Computed values

| formula | symmetry | system | functional | remark | result | experimental value |
|---|---|---|---|---|---|---|
| RuCoH3 | Cmcm | on the lattice of ZrCoH3 | optB86b-vdW | - | density of states within about 0.2 eV of the Fermi energy 0.691 states/eV per atom; degree of spin polarisation around E_F -60.52 %; maximum local spin moment 1.618 μB | - |
| orthorhombic WMoN2 (tungsten molybdenum nitride) | Pmm2, #25 | - | DFT-LDA | - | density of states within about 0.2 eV of the Fermi energy 0.501 states/eV per atom; average band velocity magnitude at E_F 5.711 10⁵ m/s | - |
| tetragonal GaInY2N4 (gallium indium yttrium nitride) | P4/mmm, #123 | - | GGA-PBEsol | doubtful | density of states within about 0.2 eV of the Fermi energy 0.068 states/eV per atom | - |
| SrNi2As2 | I4/mmm | +3% biaxial strain in the (001) plane, other dimensions held | GGA-PBE | - | density of states within about 0.2 eV of the Fermi energy 0.634 states/eV per atom; E_strained − E_unstrained 17.43 meV per atom; direction-averaged in-plane stress σ_ip (positive for tension) 4.833 GPa | - |
| body-centered cubic silver | - | - | GGA-PBE | - | density of states within about 0.2 eV of the Fermi energy 0.288 states/eV per atom; average band velocity magnitude at E_F 13.70 10⁵ m/s; elastic stiffness constant C11 82.95 GPa; elastic stiffness constant C12 91.76 GPa; elastic stiffness constant C44 52.99 GPa | - |
| orthorhombic La2PdAuSi4 (lanthanum palladium gold silicide) | Amm2, #38 | at the lattice parameters of La2PdCoSi4 | GGA-PBEsol | - | density of states within about 0.2 eV of the Fermi energy 0.503 states/eV per atom | - |
| WHfSi2 | P-6m2 | - | PW91 | - | density of states within about 0.2 eV of the Fermi energy 0.463 states/eV per atom; average band velocity magnitude at E_F 4.259 10⁵ m/s | - |
| tetragonal Pb2TiNbO6 (lead titanium niobium oxide) | P4/mmm, #123 | - | GGA-PBEsol | - | density of states within about 0.2 eV of the Fermi energy 0.268 states/eV per atom | - |
| Cu3In3Sb2 | Pmm2 | - | GGA-PBE | - | density of states within about 0.2 eV of the Fermi energy 0.394 states/eV per atom | - |
| rhombohedral SiSn | R3m, #160 | - | GGA-PBEsol | - | density of states within about 0.2 eV of the Fermi energy 0.179 states/eV per atom | - |
| hexagonal LaIr3B2 (lanthanum iridium boride) | P6/mmm, #191 | - | GGA-PBEsol | doubtful | density of states within about 0.2 eV of the Fermi energy 0.386 states/eV per atom | - |
| NaCl-type indium phosphide | - | - | GGA-PBEsol | - | density of states within about 0.2 eV of the Fermi energy 0.528 states/eV per atom; average band velocity magnitude at E_F 7.351 10⁵ m/s; G_Hill 39.76 GPa; E_VRH 103.2 GPa; elastic stiffness constant C11 169.1 GPa; elastic stiffness constant C12 42.82 GPa | InP (F-43m): shear modulus 34 GPa, Young's modulus 89 GPa |